Computed values

Formula; Case; Method; Average number of bonds formed with the substrate [per molecule]; Mean bond length between adsorbate S and surface Al [Å]; d(C_mol–Al_surf) [Å]
bare (0001)-oriented α-Al₂O₃ substrate; ordered monolayer of the thiol C6H6S (R-SH → RS* + H*, R = phenyl, H* on a surface anion), 3.41 molecules per nm², 2 per cell; rev-vdW-DF2; 1.5; 2.25; 2.28